{"formula": "(2×2)-O_hcp/Ru(0001) at θ_O = 0.25", "case": "surface Ru atom (bonded to O and 9 Ru, and to W of the adsorbate; 1.2 Å below the adsorbate-free surface's top heavy atom) beside reacted WOCl4 (split into Cl3OW (on O and Ru) and Cl (on Ru)), coverage 0.99 per nm²", "xc": "PBEsol ΔSCF on r2SCAN+rVV10 geometries", "remark": "its lab check passed, but had no case like this; other products may be lower", "Ru 3d5/2 binding energy (referenced to the Fermi level, calibrated to one measured line) [eV]": 280.07, "binding energy offset of the ruthenium 3d5/2 photoemission peak from the substrate's own peak [eV]": 0.08}